At the DFT (PBE) level, CaPbF4 [R-3m] (+2% biaxial strain in the (0001) plane) shows a calculated bandgap energy of 4.67 eV. According to DFT (r2SCAN), Sc2CO [R-3m, no. 166] has a formation energy per atom of -2.18 eV/atom.